Computed values

PBEsol predicts that Re at the Cu Σ3 (111)[1-10] symmetric tilt GB (fcc) (0.66 nm² per solute atom) (remark: the same calculation in r2SCAN missed its lab check) has a segregation energy from a substitutional site in bulk Cu (negative if bound) (most stable site) of 0.00 eV.